Simulation summary

Q: What does PBEsol+DMFT give for ScCdNi$_4$ in F$\bar{4}$3m, cubic?
A: The largest lasting moment of a d shell in the paramagnet is 0.108 μB, the largest instantaneous moment of a d shell is 0.992 μB and the mass enhancement of the quasiparticles is 1.564.

Task: estimate the PBEsol+DMFT result for Nb$_3$CrRu$_4$ in Im$\bar{3}$m, cubic.
Answer: largest lasting moment of a d shell in the paramagnet 3.599 μB and largest instantaneous moment of a d shell 3.823 μB